{"compound": "RbHo(SO4)2", "space_group": "P-3", "method": "r2SCAN shifted to the HSE06 gap", "refractive index extrapolated to infinite wavelength": 1.55, "optical dielectric constant": 2.41, "n at 589 nm": 1.56, "birefringence in the long-wavelength limit": 0.017, "589 nm birefringence": 0.018, "Abbe no.": 74}
{"compound": "Li2CuSbS4", "space_group": "I-42m", "method": "r2SCAN shifted to the HSE06 gap", "refractive index extrapolated to infinite wavelength": 2.51, "optical dielectric constant": 6.31, "n at 589 nm": 3.27, "birefringence in the long-wavelength limit": 0.244, "589 nm birefringence": 0.774, "direct absorption edge (α = 1 μm⁻¹) [eV]": 2.03}
{"compound": "ordered CsSr0.5Ca0.5F3", "space_group": "P4/mmm", "method": "r2SCAN shifted to the HSE06 gap", "refractive index extrapolated to infinite wavelength": 1.49, "optical dielectric constant": 2.21, "n at 589 nm": 1.49, "birefringence in the long-wavelength limit": 0.001, "589 nm birefringence": 0.001, "Abbe no.": 88}
{"compound": "Cs2RuCl4F2", "space_group": "I4/mmm", "method": "r2SCAN+rVV10 shifted to the HSE06 gap", "refractive index extrapolated to infinite wavelength": 1.76, "optical dielectric constant": 3.09, "n at 589 nm": 1.80, "birefringence in the long-wavelength limit": 0.115, "589 nm birefringence": 0.137, "direct absorption edge (α = 1 μm⁻¹) [eV]": 3.53}
{"compound": "dichloroquinacridone", "space_group": "P-1", "method": "r2SCAN+rVV10 shifted to the HSE06 gap", "refractive index extrapolated to infinite wavelength": 2.10, "optical dielectric constant": 4.40, "n at 589 nm": 2.39, "birefringence in the long-wavelength limit": 0.863, "589 nm birefringence": 1.174, "direct absorption edge (α = 1 μm⁻¹) [eV]": 1.94}
{"compound": "Ca2MgO3", "space_group": "P-3m1", "method": "r2SCAN shifted to the HSE06 gap", "refractive index extrapolated to infinite wavelength": 1.82, "optical dielectric constant": 3.30, "n at 589 nm": 1.84, "birefringence in the long-wavelength limit": 0.003, "589 nm birefringence": 0.004, "Abbe no.": 44}
{"compound": "gold(II) sulfate", "space_group": "Pbca", "method": "r2SCAN+rVV10 shifted to the HSE06 gap", "refractive index extrapolated to infinite wavelength": 2.08, "optical dielectric constant": 4.31, "n at 589 nm": 2.25, "birefringence in the long-wavelength limit": 0.359, "589 nm birefringence": 0.548, "Abbe no.": 6.2}
{"compound": "β-zinc borate phosphate", "method": "r2SCAN shifted to the HSE06 gap", "refractive index extrapolated to infinite wavelength": 1.70, "optical dielectric constant": 2.88, "n at 589 nm": 1.71, "birefringence in the long-wavelength limit": 0.023, "589 nm birefringence": 0.025, "Abbe no.": 64}